compound & system & functional & remark & quadrupole coupling C_Q of ¹⁷O [MHz] \\
\hline
amorphous Ga-Zn oxide (Ga:Zn = 5:1) & O atom (bonded to 2 Ga; 3.14 Å from the defect) at an O vacancy holding one H (charge -1; as H on metal; the missing O was bonded to 3 Ga; nearest metals Ga at 1.6 Å, Ga at 1.7 Å, Ga at 2.1 Å, Ga at 3.2 Å and Ga at 3.6 Å) & LAK on r²SCAN geometries & such values missed their lab check; a learned potential made the glass; metals trap two of the electrons & 5.25 \\
In-Zn-O in the amorphous phase (In:Zn at. ratio 1:2) & O atom (bonded to 4 Zn; 3.90 Å from the defect) at interstitial H (charge -1; as H on metal; nearest metals In at 1.9 Å, Zn at 2.0 Å, In at 2.2 Å, In at 3.2 Å and In at 3.2 Å) & HSE06 on r²SCAN geometries & such values missed their lab check; a learned potential made the glass; usually not the lowest form at this charge & -4.04 \\
a-InGaZnO$_{4}$ & O atom (bonded to 2 Ga and 1 Zn; 3.30 Å from the defect) at an O vacancy with one H 4.2 Å away (charge -1; as H on metal; the missing O was bonded to 2 In, 1 Ga and 1 Zn; the metals nearest to the vacant site are In at 1.6 Å, In at 2.0 Å, Zn at 2.2 Å, Ga at 3.3 Å and Ga at 3.4 Å) & HSE06 on r²SCAN geometries & such values missed their lab check; a learned potential made the glass; metals trap two of the electrons, and in HSE06 such forms are almost never as stable as charge +1 & 5.69 \\
In-Zn-O in the amorphous phase (In:Zn at. ratio 5:1) & O atom (bonded to 3 In and 1 Zn at 2.02 to 2.19 Å), non-defective cell, melt-quench realization 6 & HSE06 on r²SCAN geometries & such values missed their lab check; a learned potential made the glass & -1.80 \\